The (11-20) surface plane of MgZnSSe (space group R3m) (thickness t = 6.0 Å) was studied in DFT (r2SCAN), where its ionisation energy equals 6.15 eV. The (11-20) surface plane of SrCa2Te3 (space group P-3m1) (thickness t = 13.6 Å) was studied in HSE12s+SOC, where its ionisation energy equals 4.63 eV. Within hybrid DFT (HSE06), the (100) surface plane of NbSe4 (space group P4/mcc) (thickness t = 5.9 Å) is found to have an ionisation energy of 4.63 eV. The (11-20) surface plane of wurtsalt ZnZrN2 (thickness t = 4.9 Å) was studied in DFT (r2SCAN), where its ionisation energy equals 4.28 eV. The (100) surface plane of CsAgCl2 (space group P4/nmm) (thickness t = 9.9 Å) was studied in WC, where its ionisation energy equals 5.38 eV. The (001) surface plane of Rb2PdN2O4Cl2 (space group Cmce) (thickness t = 11.6 Å) was studied in DFT (r2SCAN), where its ionisation energy equals 6.20 eV. V substituting for Nb in a sheet of NbOBr2 (1 in 8) was studied in DFT (PBEsol), where its ionisation energy equals 5.63 eV. Within DFT (LDA), a sheet of Ge2PtSe2Te2 (space group C2/m) (2 layers) is found to have an ionisation energy of 5.45 eV. The (010) surface plane of ordered Cs0.4Li0.6Br (space group C2/m) (thickness t = 6.5 Å) was studied in hybrid DFT (HSE06), where its ionisation energy equals 6.39 eV. The (11-20) surface plane of Mg2PbS3 (space group P-3m1) (thickness t = 9.5 Å) was studied in hybrid DFT (HSE06), where its ionisation energy equals 4.87 eV. Within DFT (PBEsol), a slab cut parallel to the (110) plane of ordered InP0.5Sb0.5 (~9 Å thick, outermost P replaced by As) is found to have an ionisation energy of 4.78 eV. The (100) surface of Cs2PdHgCl6 (space group I4/mmm) (3.7 Å film) was studied in hybrid DFT (HSE06), where its ionisation energy equals 6.55 eV. A two-dimensional (2D) nanosheet of VTeSe4 (space group C2/m) (1-layer-thick film) was studied in HSE06+D3(BJ), where its ionisation energy equals 5.81 eV. Within r²SCAN+D3(BJ), a two-dimensional (2D) nanosheet of AgP2VS6 (space group P2/c) (2L) (remark: not the ground state) is found to have an ionisation energy of 5.97 eV. Within DFT (LDA), the (100) surface plane of AlB2N2P (space group I-4m2) (thickness t = 8.9 Å) is found to have an ionisation energy of 4.66 eV. The (010) surface plane of Hg4ZnSe4Te (space group Imm2) (thickness t = 8.7 Å) was studied in PBEsol+D3(BJ), where its ionisation energy equals 5.19 eV. Within DFT (r2SCAN), a two-dimensional (2D) nanosheet of ordered HfS1.5Te0.5 (space group C2/m) (4L) is found to have an ionisation energy of 5.15 eV. The (010) surface of SrZnO2 (space group Pnma) (5.0 Å film) was studied in DFT (r2SCAN), where its ionisation energy equals 4.10 eV. A two-dimensional (2D) nanosheet of WMoSSe3 (space group Pmc21) (1-layer-thick film) was studied in TASK (remark: doubtful), where its ionisation energy equals 5.59 eV. A sheet of Sb6Se4Te5 (space group C2/m) (1 layer) was studied in TASK, where its ionisation energy equals 4.92 eV. Experimentally, TiO2 (phase not stated) has an ionisation energy of 7.3 eV. The (100) surface of ramsdellite TiO2 (space group Pnma) (4.7 Å film) was studied in DFT (r2SCAN), where its ionisation energy equals 8.39 eV. A two-dimensional (2D) nanosheet of BiAsSe3 (space group R3m) (2L) was studied in r²SCAN+rVV10, where its ionisation energy equals 5.73 eV. A two-dimensional (2D) nanosheet of Mo2S2SeTe (space group C2/m) (3L) was studied in r²SCAN+D3(BJ) (remark: doubtful), where its ionisation energy equals 4.71 eV. Within DFT (r2SCAN), the (010) surface plane of Ga3Al2N2Sb3 (space group Cm) (thickness t = 3.8 Å) is found to have an ionisation energy of 5.38 eV.